Calculated properties

DFT-r2SCAN run on K₃LiHg₂F₉ in P3̄m1, trigonal finished: formation enthalpy = -2.3 eV per atom
DFT-r2SCAN run on MnFe4IrSi2 in P-4m2 finished: shear modulus G = 63.9 GPa, E = 173 GPa, Poisson coefficient = 0.35, density ρ = 9.24 g/cc, K = 195 GPa, elastic anisotropy index Aᵁ = 5.7